Ba3CoN2O (P4/mmm) / PBEsol / E_f: -1.1 eV per atom
BaCaZnSn (F-43m, cubic) / vdW-DF-cx / E_f: -0.5 eV per atom
CuH4WNS4 (I-4) / HSE06+D3(BJ) / E_f: -0.5 eV per atom
ScRuPtSn (I-4m2, tetragonal) / PBEsol / E_f: -0.7 eV per atom
Mg2MnI6 (C2/m, monoclinic) / rVV10 / E_f: -1.2 eV per atom
ScPS (P4/nmm, tetragonal) / vdW-DF3-opt2 / E_f: -1.6 eV per atom
GaAl3P3N (Amm2, orthorhombic) / BEEF-vdW / E_f: -0.5 eV per atom
Li2ZnSnSe2Te2 (C2, monoclinic) / r2SCAN+rVV10 / E_f: -0.8 eV per atom
ScPd2Cu (P4/mmm) / LDA / E_f: -0.7 eV per atom
AgGeP (R3m, rhombohedral) / r2SCAN / E_f: 0.0 eV per atom
CsAgZnTe2 (I-4m2, tetragonal) / mBEEF / E_f: -0.7 eV per atom
ordered Ga0.4Al0.6P0.6As0.4 (R3m, rhombohedral) / SevenNet-l3i5 (machine-learned potential) / E_f: -0.5 eV per atom
BaCuSb (P-6m2, hexagonal) / PET-OMAD-S (machine-learned potential) / E_f: -0.7 eV per atom
ordered MoAs0.5P0.5 (Pmc2_1, orthorhombic) / mBEEF / E_f: -0.4 eV per atom
AgInSO5 (C2/c, monoclinic) / PBEsol / E_f: -1.2 eV per atom
K2MgSnSe4 (I-4, tetragonal) / LDA / E_f: -1.0 eV per atom